Calculated properties

Calculations on gaseous POCl3⁺ (doublet, cation of: phosphoryl chloride) with ωB97X-D3(BJ) yield a largest angle subtended at P by Cl and O of 112 deg.